- SrMg$_5$Ga$_2$ in No. 71: r²SCAN elastic constant (C44) 11.0 GPa, elastic constant (C55) 37.4 GPa, elastic constant (C66) 39.8 GPa
- Ba3Ga2 in C2/c: r²SCAN formation energy -0.40 eV per atom
- CsAu$_2$F$_7$ in No. 15: r²SCAN electron effective mass 3.60 electron masses
- Cu$_6$Zn$_2$Ge in No. 2: r²SCAN shear modulus 33.8 GPa, Young's modulus 93.9 GPa, Poisson ratio 0.39, density 8.76 g/cm³, hydrostatic bulk modulus 139 GPa, universal anisotropy index 7.1
- Ru2GaGe in P4/mmm: r²SCAN unscreened plasma energy of free electrons 7.10 eV, least unscreened plasma energy over polarisations 7.01 eV, lowest plasmon 1.67 eV, width of clear window above plasmon 0.00 eV, sunlight absorbed by an opaque piece 40 %, daylight through a 10 nm film 34 %
- TiTaGe$_2$Sb$_2$ in No. 99, 121Sb nuclear gamma resonance (NGR) spectrum: r²SCAN mean isomer shift against InSb 0.46 mm/s
- Mg$_2$MnN$_2$ in No. 12: r²SCAN largest spin moment within a sphere 2.94 μB
- CaPtO$_3$ in No. 63: GW (G₀W₀@r2SCAN) calculated least direct gap 3.19 eV, quasiparticle weight at valence top 0.75, quasiparticle weight at conduction bottom 0.77, calculated band gap with spin-orbit coupling 3.08 eV, calculated least direct gap with spin-orbit coupling 3.21 eV